DFT results

When Ge_3≡Ge• + H near the HfO₂/Ge(001) interface (at a depth of 0.6 Å in Ge, measured from interface 2 between its lower (001) face and HfO₂) is calculated with HSE06 (remark: one site in one model; a lower structure may be missing; not checked against measurements), the BE w.r.t. interstitial H at 5.3 Å into Ge (BE > 0 if bound, EF = E_VBM of Ge) is 1.86 eV, the binding energy with respect to the hydrogen interstitial 5.3 Å deep in the germanium (positive when bound) for a Fermi level in the middle of the germanium band gap is 1.86 eV and the binding energy relative to interstitial H at a depth of 5.3 Å in the Ge (positive if bound) with the Fermi level at the Ge conduction band minimum is 1.38 eV.